Simulation summary

Task: estimate the hybrid DFT (HSE06) result for Mn on In's site in bixbyite In2O3 (Ia-3) (charge 0, spin 2, on the In site with 6 O at a mean 2.19 Å, about C2 symmetry, nucleus: In with 6 O at 2.16 to 2.24 Å, 3.75 Å from the atom with the most spin, mean of 2 alike) (remark: the isotropic part lacks core polarization).
Answer: isotropic ¹¹⁵In hyperfine coupling a 10.5 MHz and axial ¹¹⁵In hyperfine coupling b (A∥ = a + 2b) 0.52 MHz